Calculated properties

Formula; Space group; Functional; Plasma frequency [eV]; Root mean square (RMS) electron velocity on the Fermi surface [×10⁵ m/s]; Product of electrical resistivity ρ and carrier mean free path λ [×10⁻¹⁶ Ω m²]; Lowest free-carrier plasma energy [eV]; max. plasma freq. [eV]; Product of resistivity and electron mean free path along the most favourable axis [×10⁻¹⁶ Ω m²]
AgSb2Se4; C2/m; r2SCAN+rVV10; 2.84; 4.74; 31.0; 2.16; 3.21; 25.3